Calculated properties

## an O vacancy in amorphous InGaZnO4 of low density (5.53 g/cm³)
HISS results
remark: a learned potential made the glass; leaves out levels buried in the valence band; some of its traps are shallow in r2SCAN, and may ionise in a larger cell
σ_sites of the occupied KS defect level, charge 0: 0.44 eV